At the HSE06 level, the (100) surface of VW3N4 (space group Imm2) (5.7 Å film) shows a work function Φ of 4.67 eV. According to HSE06, Ag2CdSiS3Se (space group Cm) has a calculated band gap of 1.85 eV. According to r2SCAN, Ga substituting for Cu in La2CuO4 (space group Cmce) (1 in 4) has an energy of substitution of -2.26 eV. According to HSE06, the ordered In0.5Al0.5Sb (100) surface (space group P-4m2) (t_film = 15.7 Å) has a surface energy per unit area of 0.51 J/m^2. At the PBEsol level, a nickel-on-gold substitution (NiAu) in intermetallic Au2AgIn2Sn (space group P-4m2) (site fraction 1/8) shows an energy of substitution of 0.25 eV. According to MACE-MPA-0 (machine-learned potential), intermetallic W4Ir5Zn (space group P4/mmm) has a C44 of 181.1 GPa, a ν (Hill average) of 0.259, a polycrystalline longitudinal sound velocity of 5.282 km s⁻¹, a polycrystalline transverse sound velocity of 3.014 km s⁻¹ and a Debye characteristic temperature from elastic data of 404.8 K. At the HSE06 level, Sb substituting for Nb (8-fold site) in Nb5Si3 (space group P63/mcm) (1 in 20) shows an energy of substitution of 3.91 eV. At the r2SCAN level, La6As2SbBi2P (space group C2/m) shows a volume per atom of 32.6 Å3/atom. At the HSE06 level, the ordered CdS0.2Te0.8 (100) surface (space group Imm2) (t_film = 9.0 Å) shows a calculated band gap of 2.25 eV. According to PBEsol, neutral interstitial aluminum (Al_{i}) in intermetallic SrMgAl3 (space group I-4m2) (45-site supercell) has a mean density of states in a window of roughly ±0.4 eV centred on EF of 0.335 states/eV per atom. At the r2SCAN50 level, neutral interstitial chlorine (Cl_{i}) in Na3LuCl6 (sodium lutetium chloride) (space group R-3) (30-site supercell) (remark: doubtful: the cells may differ in a second way, such as a distortion that only some of them made, so their differences needn't come from the stated change) shows a calculated widest gap in the density of states around EF of 5.554 eV and a calculated HOMO-LUMO gap of 5.554 eV. According to PBEsol, Ti3Ir (space group Fm-3m) (remark: without LO-TO splitting) has a highest Γ-point phonon frequency of 233 cm⁻¹.